DFT results

Q: What does RPBE give for O_i at the Σ5 (310)[001] STGB of CsCl-type RhAl (one solute atom per 0.84 nm²) (remark: not checked against measurements)?
A: The effect of solute on work of separation, per solute atom, Rice-Wang (positive = cohesion-enhancing, negative = embrittling), ground-state solute site on either fracture surface is -1.09 eV.

Q: What does PBEsol + Boltzmann transport with a constant mean free path give for MoP4 (C2/c) (r2SCAN structure, axes a < c < b) (remark: the same calculation in r2SCAN missed its lab check)?
A: The apparent charge-carrier density from the modulus of the mean Hall constant at 295 K is 0.256 ×10²² cm⁻³ and the Hall mobility per nm of mean free path at 295 K is 2.15 cm²/(V s).

Q: What does B2GP-PLYP-D3(BJ)//ωB97X-D3(BJ) give for the gas-phase dissociative ionization e⁻ + MoCl3(PMe3) → MoCl3⁺ + PMe3 + 2 e⁻ (remark: not checked against measurements; a ground state's spin is unsure)?
A: The 0 K thermochemical limit for the reaction is 10.48 eV.

Q: What does r2SCAN with semicore states give for a Zn atom (bonded to 5 O at 1.96 to 2.27 Å) in InGaZnO4 (amorphous, low density, 5.24 g/cm³) (defect-free, quenched sample 1) (remark: such values missed their lab check; a learned potential made the glass)?
A: The C_Q(⁶⁷Zn) is -11.2 MHz.

Q: What does r2SCAN + Landauer transport give for the Σ3 (110)/(114)[1-10] asymmetric tilt grain boundary in rock-salt TaC (remark: this method missed its lab check on pure metals' clean boundaries; may not be converged)?
A: The resistance-area product is 1.63 fΩ m², the mean electron reflection probability for incidence from the (110) grain is 64.0 %, the mean electron reflection probability for incidence from the (114) grain is 62.6 % and the areal Landauer conductance is 0.3875 ×10¹⁵ S/m².

Task: estimate the HSE06 on r2SCAN geometries result for an In atom (neighbours O at 2.06, 2.09, 2.11, 2.11 and 2.23 Å; nearest metal Ga at 2.96 Å; 4.76 Å from the defect) at an O vacancy (charge +1; the missing O was bonded to 1 In and 2 Ga; nearest metals Ga at 1.7 Å, In at 1.9 Å, Ga at 2.5 Å, Ga at 3.3 Å and In at 3.4 Å) in non-crystalline In-Ga oxide of metal composition In:Ga = 1:1 (remark: a learned potential made the glass; this form is never the stable one in HSE06).
Answer: s-orbital spin population in the atom's PAW sphere 0.001 electrons, p-projected spin density integrated over the atomic PAW sphere 0.002 electrons and l = 2 spin population in the atom's PAW augmentation sphere 0.001 electrons

Task: estimate the HSE06 ΔSCF on r2SCAN+rVV10 geometries result for a Si atom (in ClH2OSi; bonded to H, O and Cl, and to O of the surface) of the adsorbed product of the step O-SiHCl2* + H2O → O-SiHCl(OH)* + HCl (earlier: SiHCl3 binds at O-H and loses Cl as HCl) on amorphous SiO2 with 4.1 OH groups/nm² (coverage 0.69 per nm²) (remark: not checked against measurements; one small patch, and a learned potential made the glass; the surface is metastable, as it has a lower form; the product may have lower forms).
Answer: Si 2p3/2 core-electron binding energy shift (ΔCEBE) from Si attached to H and 3 Cl in gaseous SiHCl3 -1.00 eV

Q: What does LAK on r2SCAN geometries give for an O atom (neighbours Ga at 1.90 Å (which has 5 O), Ga at 2.00 Å (5 O), Ga at 2.09 Å (5 O), Ga at 2.16 Å (4 O); 2.52 Å from the defect) at an O vacancy holding one H (charge 0; as H on metal; the missing O was bonded to 3 Ga; nearest metals Ga at 1.9 Å, Ga at 2.0 Å, Ga at 2.4 Å, Ga at 3.4 Å and Ga at 3.6 Å) in Ga2O3 (amorphous) (remark: a learned potential made the glass; it may ionize in a larger cell; this form is never the stable one in HSE06)?
A: The s-orbital spin population in the atom's PAW sphere is 0.008 electrons and the p-projected spin density integrated over the atomic PAW sphere is 0.043 electrons.